| crystal | space group | system | method | remark | result |
|---|---|---|---|---|---|
| In4Al3P6Sb | R3m | - | GGA-PBEsol | - | transverse wave speed c_T in a polycrystalline solid 2.898 km/s; elastic Debye temperature θ_D 331.6 K |
| Hg3Cu7 | C2/m | +3% uniaxial strain along [001] | r²SCAN | doubtful | E_strained − E_unstrained 2.464 meV/atom |